| Compound | Space group | System | Theory | Remark | Result |
|---|---|---|---|---|---|
| Zr2PtS4Se2 | #156 | - | DD-PBE0 | - | theoretical electronic band gap 0.8 eV |
| LaSr2Ca3 | #123 | - | PBEsol+D3(BJ) | - | E_form 0.1 eV/atom |
| MgZr2Rh | #99 | at 4.5 GPa | HSE06 | - | theoretical electronic band gap 0.0 eV |
| BaTiP2S8 | #147 | - | PBEsol | doubtful | static dielectric constant ε0 29 |